{"formula": "H-terminated Si(100)-(2×1) (one H per dimer atom)", "case": "band of the bend of CH bonded to two C and Hf (mixed with the rock of CH3 bonded to N; the 2nd highest in wavenumber of 6 such; one mode per cell) at the reacting site after the step Si-H* + HfCp(NMe2)3 → Si-Hf(C5H5)(NMe2)2* + HNMe2, cell area 1.2 nm²", "xc": "r²SCAN+rVV10", "remark": "not checked against measurements; this method's intensities are noisy on Si and Ge, and weak ones by twofold or more; the product may have lower forms", "per-cell infrared absorption intensity for light polarized normal to the surface [km/mol]": 0.0}